Crystal, Space group, Functional, Remark, Formation energy [eV per atom]
Ga3 Y1 Zn1, I4mm, rVV10, -, -0.34
BiSbTe2S, P2/m, HSE06+D3(BJ), -, -0.28
Al1 Mn2 Pb1, I4mm, HSE06, -, 1.15
NbRh3Ga2, P4/mmm, WC, doubtful: it includes the strain energy of another functional's geometry, -0.66
Co3 Ru1, R-3m, PBEsol, -, 0.16
Cd4 O3 S1, Cm, PBEsol, -, -0.87
Ba2 Hf1 O6 Ta1, Fm-3m, SevenNet-0 (machine-learned potential), -, -3.14
Cs4SnPb3Sb4, P3m1, HSE06, -, -0.37
Bi1 Ga1 Mg2 O6, R3, PBEsol, -, -1.90
MgHf3ZrZn, I4/mmm, r2SCAN, -, -0.08
Al2 Hf1 Ti1, P4/mmm, r2SCAN+rVV10, -, -0.41
Al3 B1 N2 Sb2, P3m1, HSE06, -, -0.31
2H delafossite CuAlO2, -, r2SCAN, -, -2.34
Pb5S2Se2Te, R3m, MACE-MPA-0 (machine-learned potential), -, -0.52
Cl1 Cs1 F6, R-3m, r2SCAN, -, -1.29
Ga3 Ni1 Ru2 Zr3, P-62m, HSE06, -, -0.74
Ba1 O4 Sr1, Cmmm, LDA, -, -2.22
B2 N1 P1, I-42d, PBEsol, -, -0.52
Al3 Au2 Cu1, P-3m1, vdW-DF, -, -0.20
In4AlBi4Sb, P1, PBEsol, -, 0.04
Cu1 In1 Ni2, P4/mmm, MACE-MPA-0 (machine-learned potential), -, -0.06
Ag2 Hg1 Si1 Te4, Pmn21, r2SCAN, -, -0.14
Ga2 La1 Ni2 Sc1, P-3m1, r2SCAN, -, -0.63
TaZn5, P-62m, PET-MAD-S 1.6 (machine-learned potential), -, 0.13
Mg3Zr2TiN6, C2/m, HSE06, -, -1.45
Ag5 As1 Ba2 S1 Se5, Cm, PBEsol, -, -0.63
Nb1 Ta2 W3, P-3m1, r2SCAN+SOC, -, -0.06
Al1 Bi1 Ga4 P2 Sb2, Cm, PET-MAD-S 1.6 (machine-learned potential), -, -0.27
BaPdLi2, R-3m, r2SCAN, -, -0.20
Al4 As5 Ga1, I-4m2, r2SCAN, -, -0.60
S9 Sn4 Te1 Zr1, P3m1, rVV10, -, -0.67
Cd3 Te5 Zn2, I-4m2, r2SCAN, -, -0.55